Simulation summary

DFT-PBEsol gives orthorhombic sodium metasilicate (#36) (remark: doubtful: it includes the strain energy of another functional's geometry) a formation energy from the elements of -2.41 eV per atom. When it is measured, the formation enthalpy is -360 kcal/mol (298 K). DFT-PBEsol predicts that monoclinic CHfN₂Nb₂ (#15) has a formation energy from the elements of -1.29 eV per atom. r²SCAN+rVV10 gives trigonal Al₇Ge₂Si₇ (#156) (remark: doubtful: it includes the strain energy of another functional's geometry) a formation energy from the elements of 0.30 eV per atom. DFT (LDA) gives monoclinic AgSb₃Sn (#8) (remark: doubtful: it includes the strain energy of another functional's geometry) a formation energy from the elements of 0.16 eV per atom. DFT-PBEsol gives trigonal Al₃CuPt₄ (#156) a formation energy from the elements of -0.56 eV per atom. MACE-MPA-0 (machine-learned potential) gives tetragonal Hf₂O₆SnSr (#123) a formation energy from the elements of -3.05 eV per atom. PBE+U predicts that orthorhombic F₇GaNiTl₂ (#74) has a formation energy from the elements of -2.47 eV per atom. WC predicts that tetragonal ordered CuGa₀.₅Al₀.₅Te₂ (#82) (remark: doubtful: it includes the strain energy of another functional's geometry) has a formation energy from the elements of -0.28 eV per atom. DFT (LDA) predicts that In4TeSeS2 (Pm) (remark: doubtful: it includes the strain energy of another functional's geometry) has a formation energy from the elements of -0.49 eV per atom. MACE-MPA-0 (machine-learned potential) gives orthorhombic Co₃Fe₂Ni (#25) a formation energy from the elements of 0.03 eV per atom. DFT-PBE gives orthorhombic ordered Mg₀.₂₅Cd₀.₅Zn₀.₂₅O (#38) (remark: doubtful: it includes the strain energy of another functional's geometry) a formation energy from the elements of -1.49 eV per atom. DFT (LDA) gives Hg8WSSe6 (P3m1) (remark: doubtful: it includes the strain energy of another functional's geometry) a formation energy from the elements of 0.26 eV per atom. DFT-PBE gives Nb3AsP2 (C2) (remark: doubtful: it includes the strain energy of another functional's geometry) a formation energy from the elements of -0.92 eV per atom. SevenNet-l3i5 (machine-learned potential) predicts that WNbCSi (R3m) has a formation energy from the elements of -0.27 eV per atom. DFT-PBE predicts that cubic CNNb₂ (#227) (remark: doubtful: it includes the strain energy of another functional's geometry) has a formation energy from the elements of -0.86 eV per atom. DFT-PBE gives orthorhombic Hf₂N₄TaTi (#65) a formation energy from the elements of -1.52 eV per atom. PET-OMat-S (machine-learned potential) predicts that trigonal Ag₂Al₃ (#164) has a formation energy from the elements of 0.02 eV per atom. DFT-PBE gives orthorhombic C₂CrMo (#25) (remark: doubtful: it includes the strain energy of another functional's geometry) a formation energy from the elements of -0.07 eV per atom. PBE+D3(BJ) predicts that trigonal CSe₈Si₂Sn (#156) (remark: doubtful: it includes the strain energy of another functional's geometry) has a formation energy from the elements of 0.49 eV per atom. DFT-PBEsol gives cubic AuGaScY (#215) a formation energy from the elements of -0.72 eV per atom. PBE+D3(BJ) predicts that CuSe (P4/nmm) has a formation energy from the elements of -0.03 eV per atom. In the lab, CuSe (α, P63/mmc) shows a formation enthalpy of -39.5 kJ/mol (298.15 K, direct synthesis calorimetry). TPSS predicts that orthorhombic GeHf₂O₈Zr (#38) (remark: doubtful: it includes the strain energy of another functional's geometry) has a formation energy from the elements of -2.97 eV per atom. PBEsol+D3(BJ) gives rhombohedral zinc germanium nitride (#160) (remark: doubtful: it includes the strain energy of another functional's geometry) a formation energy from the elements of -0.36 eV per atom. PET-OMat-S (machine-learned potential) predicts that SnGe3 (C2/m) has a formation energy from the elements of 0.05 eV per atom. DFT-PBE gives orthorhombic bismuth niobate (#65) a formation energy from the elements of -2.01 eV per atom. DFT-PBEsol predicts that tetragonal Hf₂O₈TiV (#115) has a formation energy from the elements of -3.08 eV per atom. DFT (r2SCAN) gives tetragonal BiNbO₆Sr₂ (#123) (remark: doubtful: it includes the strain energy of another functional's geometry) a formation energy from the elements of -2.45 eV per atom. DFT-PBE gives orthorhombic N₃NbVZr (#42) a formation energy from the elements of -1.18 eV per atom. RPBE predicts that trigonal C₂SiTi (#156) has a formation energy from the elements of -0.18 eV per atom. DFT (r2SCAN) gives PbTiO3 (Amm2) (remark: doubtful: it includes the strain energy of another functional's geometry) a formation energy from the elements of -2.59 eV per atom. Experimentally, PbTiO3 (distorted CaTiO3 type, P4mm) has a formation enthalpy of -286.5 kcal/mol (298 K). AM05 gives orthorhombic CN₂Ru₃ (#38) (remark: doubtful: it includes the strain energy of another functional's geometry) a formation energy from the elements of 0.67 eV per atom. DFT-PBEsol predicts that monoclinic Li₃Ni₂O₆Sb (#12) (C2/m order with 56% unlike pairs) (remark: doubtful: it includes the strain energy of another functional's geometry) has a formation energy from the elements of -1.40 eV per atom.